Simulation summary

HSE06 run on AlB3Sb2As2 in Cmm2 (remark: doubtful: it includes the strain energy of another functional's geometry) finished: ΔH_mix relative to AlB3Sb4 (P-43m) and AlB3As4 (P-43m) = 55.15 meV atom⁻¹
PBE run on AlB3SbAs3 in R3m (remark: doubtful: it includes the strain energy of another functional's geometry) finished: ΔH_mix relative to AlB3Sb4 (P-43m) and AlB3As4 (P-43m) = 36.25 meV atom⁻¹
PBE run on AlB3Sb3As in R3m (remark: doubtful: it includes the strain energy of another functional's geometry) finished: ΔH_mix relative to AlB3Sb4 (P-43m) and AlB3As4 (P-43m) = 31.43 meV atom⁻¹